Within r2SCAN+U shifted to the HSE06 gap, Mn2V3Sb(PO4)6 [P1, #1] is found to have an onset of direct absorption at 1 per μm of 3.27 eV, a computed onset above band gap of 0.06 eV, an onset of direct absorption at 10 per μm of 5.52 eV, a direct absorption at 589 nm of 0.00 per μm and an efficiency of an ideal solar cell 0.5 μm thick by direct absorption of 1.0 %.

C6H9N5O4 [P-1] was studied in r2SCAN+rVV10 shifted to the HSE06 gap, where its onset of direct absorption at 1 per μm equals 5.37 eV, its computed onset above band gap equals 0.47 eV, its onset of direct absorption at 10 per μm equals 5.86 eV, its direct absorption at 589 nm equals 0.00 per μm and its efficiency of an ideal solar cell 0.5 μm thick by direct absorption equals 0.0 %.

Within r2SCAN shifted to the HSE06 gap, Tl2CaHgF6 [P-1, #2] is found to have an onset of direct absorption at 1 per μm of 4.58 eV, a computed onset above band gap of 0.23 eV, an onset of direct absorption at 10 per μm of 4.66 eV, a direct absorption at 589 nm of 0.00 per μm and an efficiency of an ideal solar cell 0.5 μm thick by direct absorption of 0.0 %.

Mn2InPaO6 [R3] was studied in r2SCAN+U shifted to the HSE06 gap, where its onset of direct absorption at 1 per μm equals 3.96 eV, its computed onset above band gap equals 0.27 eV, its onset of direct absorption at 10 per μm equals 4.48 eV, its direct absorption at 589 nm equals 0.00 per μm and its efficiency of an ideal solar cell 0.5 μm thick by direct absorption equals 0.1 %.

KTl2BiBr6 [R3] was studied in r2SCAN shifted to the HSE06 gap + spin-orbit coupling, where its onset of direct absorption at 1 per μm equals 3.05 eV, its computed onset above band gap equals 0.00 eV, its onset of direct absorption at 10 per μm equals 3.22 eV, its direct absorption at 589 nm equals 0.00 per μm and its efficiency of an ideal solar cell 0.5 μm thick by direct absorption equals 4.0 %.

Within r2SCAN+rVV10 shifted to the HSE06 gap, C16H16O7 [Fdd2, #43] is found to have an onset of direct absorption at 1 per μm of 5.80 eV, a computed onset above band gap of 0.00 eV, an onset of direct absorption at 10 per μm of 5.96 eV, a direct absorption at 589 nm of 0.00 per μm and an efficiency of an ideal solar cell 0.5 μm thick by direct absorption of 0.0 %.

Within r2SCAN+rVV10 shifted to the HSE06 gap, C2H3KN10O3 [P21/c] is found to have an onset of direct absorption at 1 per μm of 4.38 eV, a computed onset above band gap of 0.07 eV, an onset of direct absorption at 10 per μm of 4.40 eV, a direct absorption at 589 nm of 0.00 per μm and an efficiency of an ideal solar cell 0.5 μm thick by direct absorption of 0.0 %.

BaCF [C2/m, #12] was studied in r2SCAN shifted to the HSE06 gap, where its onset of direct absorption at 1 per μm equals 5.31 eV, its computed onset above band gap equals 0.72 eV, its onset of direct absorption at 10 per μm equals 5.54 eV, its direct absorption at 589 nm equals 0.00 per μm and its efficiency of an ideal solar cell 0.5 μm thick by direct absorption equals 0.0 %.

Within r2SCAN shifted to the HSE06 gap, Ca2MoO5 [C2, #5] is found to have an onset of direct absorption at 1 per μm of 4.54 eV, a computed onset above band gap of 0.13 eV, an onset of direct absorption at 10 per μm of 4.91 eV, a direct absorption at 589 nm of 0.00 per μm and an efficiency of an ideal solar cell 0.5 μm thick by direct absorption of 0.0 %.

Na4Cr3VO8 [R-3m, #166] was studied in r2SCAN+U shifted to the HSE06 gap, where its onset of direct absorption at 1 per μm equals 3.04 eV, its computed onset above band gap equals 0.12 eV, its onset of direct absorption at 10 per μm equals 5.03 eV, its direct absorption at 589 nm equals 0.00 per μm and its efficiency of an ideal solar cell 0.5 μm thick by direct absorption equals 1.2 %.

LaVO4 [P4/nbm, #125] was studied in r2SCAN shifted to the HSE06 gap, where its onset of direct absorption at 1 per μm equals 4.37 eV, its computed onset above band gap equals 0.32 eV, its onset of direct absorption at 10 per μm equals 4.78 eV, its direct absorption at 589 nm equals 0.00 per μm and its efficiency of an ideal solar cell 0.5 μm thick by direct absorption equals 0.0 %.

Within r2SCAN shifted to the HSE06 gap, BaW2O4(PO4)2 [P21/c, #14] is found to have an onset of direct absorption at 1 per μm of 5.39 eV, a computed onset above band gap of 0.05 eV, an onset of direct absorption at 10 per μm of 5.76 eV, a direct absorption at 589 nm of 0.00 per μm and an efficiency of an ideal solar cell 0.5 μm thick by direct absorption of 0.0 %.

Within r2SCAN+rVV10 shifted to the HSE06 gap, C6H10N4 [P21/c, #14] is found to have an onset of direct absorption at 1 per μm of 4.05 eV, a computed onset above band gap of 0.21 eV, an onset of direct absorption at 10 per μm of 4.11 eV, a direct absorption at 589 nm of 0.00 per μm and an efficiency of an ideal solar cell 0.5 μm thick by direct absorption of 0.0 %.

Within r2SCAN+rVV10 shifted to the HSE06 gap, (C2H10N2)(C4H2O4) [P-1] is found to have an onset of direct absorption at 1 per μm of 4.84 eV, a computed onset above band gap of 0.16 eV, an onset of direct absorption at 10 per μm of 5.08 eV, a direct absorption at 589 nm of 0.00 per μm and an efficiency of an ideal solar cell 0.5 μm thick by direct absorption of 0.0 %.

CsGeVF6 [P1] was studied in r2SCAN+U shifted to the HSE06 gap, where its onset of direct absorption at 1 per μm equals 5.73 eV, its computed onset above band gap equals 1.95 eV, its onset of direct absorption at 10 per μm equals 7.21 eV, its direct absorption at 589 nm equals 0.00 per μm and its efficiency of an ideal solar cell 0.5 μm thick by direct absorption equals 0.0 %.

Within r2SCAN shifted to the HSE06 gap, Ba3(Te2O5)(TeO3)Br2 [Pnma, #62] is found to have an onset of direct absorption at 1 per μm of 4.67 eV, a computed onset above band gap of 0.17 eV, an onset of direct absorption at 10 per μm of 4.84 eV, a direct absorption at 589 nm of 0.00 per μm and an efficiency of an ideal solar cell 0.5 μm thick by direct absorption of 0.0 %.

MgVF4 [Cmmm, #65] was studied in r2SCAN+U shifted to the HSE06 gap, where its onset of direct absorption at 1 per μm equals 5.97 eV, its computed onset above band gap equals 1.96 eV, its onset of direct absorption at 10 per μm equals 6.02 eV, its direct absorption at 589 nm equals 0.00 per μm and its efficiency of an ideal solar cell 0.5 μm thick by direct absorption equals 0.0 %.

Within r2SCAN+U shifted to the HSE06 gap, Sr3MnHf2O9 [P-3m1, #164] is found to have an onset of direct absorption at 1 per μm of 4.37 eV, a computed onset above band gap of 0.37 eV, an onset of direct absorption at 10 per μm of 4.48 eV, a direct absorption at 589 nm of 0.00 per μm and an efficiency of an ideal solar cell 0.5 μm thick by direct absorption of 0.0 %.

ordered Cs1.5Rb0.5MnBr4 [P-3m1, #164] was studied in r2SCAN+U+rVV10 shifted to the HSE06 gap, where its onset of direct absorption at 1 per μm equals 4.86 eV, its computed onset above band gap equals 0.07 eV, its onset of direct absorption at 10 per μm equals 5.95 eV, its direct absorption at 589 nm equals 0.00 per μm and its efficiency of an ideal solar cell 0.5 μm thick by direct absorption equals 0.0 %.

Within r2SCAN+rVV10 shifted to the HSE06 gap, AuRhCl4 [C2/c, #15] is found to have an onset of direct absorption at 1 per μm of 3.25 eV, a computed onset above band gap of 0.11 eV, an onset of direct absorption at 10 per μm of 3.32 eV, a direct absorption at 589 nm of 0.00 per μm and an efficiency of an ideal solar cell 0.5 μm thick by direct absorption of 2.4 %.

ordered K0.5Li0.5PO3 [C2/c, #15] was studied in r2SCAN shifted to the HSE06 gap, where its onset of direct absorption at 1 per μm equals 8.15 eV, its computed onset above band gap equals 0.84 eV, its onset of direct absorption at 10 per μm equals 9.23 eV, its direct absorption at 589 nm equals 0.00 per μm and its efficiency of an ideal solar cell 0.5 μm thick by direct absorption equals 0.0 %.

Within r2SCAN+rVV10 shifted to the HSE06 gap, PCl5 [C2/m, #12] is found to have an onset of direct absorption at 1 per μm of 3.19 eV, a computed onset above band gap of 0.05 eV, an onset of direct absorption at 10 per μm of 3.26 eV, a direct absorption at 589 nm of 0.00 per μm and an efficiency of an ideal solar cell 0.5 μm thick by direct absorption of 2.6 %.

Within r2SCAN shifted to the HSE06 gap, AmCm3V4O16 [C222, #21] is found to have an onset of direct absorption at 1 per μm of 3.14 eV, a computed onset above band gap of 0.04 eV, an onset of direct absorption at 10 per μm of 5.22 eV, a direct absorption at 589 nm of 0.00 per μm and an efficiency of an ideal solar cell 0.5 μm thick by direct absorption of 1.0 %.

Within r2SCAN+U shifted to the HSE06 gap, MgMn6O12 [Cc, #9] is found to have an onset of direct absorption at 1 per μm of 2.91 eV, a computed onset above band gap of 0.04 eV, an onset of direct absorption at 10 per μm of 3.32 eV, a direct absorption at 589 nm of 0.00 per μm and an efficiency of an ideal solar cell 0.5 μm thick by direct absorption of 5.6 %.

Mg2AlPaS6 [R3, #146] was studied in r2SCAN shifted to the HSE06 gap, where its onset of direct absorption at 1 per μm equals 2.98 eV, its computed onset above band gap equals 0.23 eV, its onset of direct absorption at 10 per μm equals 3.25 eV, its direct absorption at 589 nm equals 0.00 per μm and its efficiency of an ideal solar cell 0.5 μm thick by direct absorption equals 4.4 %.

Within r2SCAN+rVV10 shifted to the HSE06 gap, CsTlTiCl6 [P312, #149] is found to have an onset of direct absorption at 1 per μm of 3.00 eV, a computed onset above band gap of 0.06 eV, an onset of direct absorption at 10 per μm of 3.01 eV, a direct absorption at 589 nm of 0.00 per μm and an efficiency of an ideal solar cell 0.5 μm thick by direct absorption of 3.8 %.

Within r2SCAN shifted to the HSE06 gap, MgInAlO4 [P4122, #91] is found to have an onset of direct absorption at 1 per μm of 4.95 eV, a computed onset above band gap of 0.41 eV, an onset of direct absorption at 10 per μm of 5.56 eV, a direct absorption at 589 nm of 0.00 per μm and an efficiency of an ideal solar cell 0.5 μm thick by direct absorption of 0.0 %.

C15H17CuN5O [P21, #4] was studied in r2SCAN+rVV10 shifted to the HSE06 gap, where its onset of direct absorption at 1 per μm equals 2.92 eV, its computed onset above band gap equals 0.09 eV, its onset of direct absorption at 10 per μm equals 3.55 eV, its direct absorption at 589 nm equals 0.00 per μm and its efficiency of an ideal solar cell 0.5 μm thick by direct absorption equals 5.3 %.

Within r2SCAN shifted to the HSE06 gap, LaNb3O9 [C2/m] is found to have an onset of direct absorption at 1 per μm of 3.81 eV, a computed onset above band gap of 0.57 eV, an onset of direct absorption at 10 per μm of 4.37 eV, a direct absorption at 589 nm of 0.00 per μm and an efficiency of an ideal solar cell 0.5 μm thick by direct absorption of 0.5 %.

Na2Pa2O5Cl2 [I4/mmm, #139] was studied in r2SCAN shifted to the HSE06 gap + spin-orbit coupling, where its onset of direct absorption at 1 per μm equals 4.78 eV, its computed onset above band gap equals 0.74 eV, its onset of direct absorption at 10 per μm equals 5.55 eV, its direct absorption at 589 nm equals 0.00 per μm and its efficiency of an ideal solar cell 0.5 μm thick by direct absorption equals 0.0 %.

Na2Ga2GeSe6 [Fdd2, #43] was studied in r2SCAN+rVV10 shifted to the HSE06 gap, where its onset of direct absorption at 1 per μm equals 3.02 eV, its computed onset above band gap equals 0.17 eV, its onset of direct absorption at 10 per μm equals 3.26 eV, its direct absorption at 589 nm equals 0.00 per μm and its efficiency of an ideal solar cell 0.5 μm thick by direct absorption equals 4.6 %.

Within r2SCAN+U shifted to the HSE06 gap, CaFeTi(PO4)3 [R3c] is found to have an onset of direct absorption at 1 per μm of 4.25 eV, a computed onset above band gap of 0.23 eV, an onset of direct absorption at 10 per μm of 4.36 eV, a direct absorption at 589 nm of 0.00 per μm and an efficiency of an ideal solar cell 0.5 μm thick by direct absorption of 0.0 %.